Simulation summary

Within optB88-vdW//rev-vdW-DF2, the reaction Ru(PhEt)(chd)* → Ru(chd)* + PhEt* on Ru(10-15) precovered with 11.8 H per nm² (1.69 nm² cell, PhEt: ethylbenzene, chd: 1,3-cyclohexadiene) (remark: the same calculation in rev-vdW-DF2 missed its lab check on clean surfaces' barriers; the barrier may be too high, as the path starts above the reactants' lowest state; any barrier to entering the layer is left out) is found to have a saddle-point energy with respect to the gaseous reactant of -3.12 eV. Within rev-vdW-DF2, H abstraction from N$_{2}$H$_{4}$* forming NH$_{2}$NH* and H* on Ir(111) functionalized with 1.9 acac per nm² (1.61 nm² cell, acac: acetylacetonate) (remark: this method missed its lab check on clean surfaces' barriers; any barrier to entering the layer is left out) is found to have a saddle-point energy with respect to the gaseous reactant of -0.92 eV. the reaction Mo(CH2CHCH2)Cp(CO)2* → MoCp(CO)2* + CH2CHCH2* on Mo(321) was studied in rev-vdW-DF2 (remark: this method missed its lab check; DFT didn't follow the whole path), where its saddle-point energy with respect to the gaseous reactant equals -5.05 eV. the reaction Rh(EtCp)(cod)* → Rh(cyclo[C(CHCH3)CHCHCHCH])(cod)* + H* on Rh(111) precovered with 5.7 NH per nm² (1.57 nm² cell, cod: 1,5-cyclooctadiene) was studied in RPBE//rev-vdW-DF2 (remark: any barrier to entering the layer is left out), where its saddle-point energy with respect to the gaseous reactant equals 2.69 eV.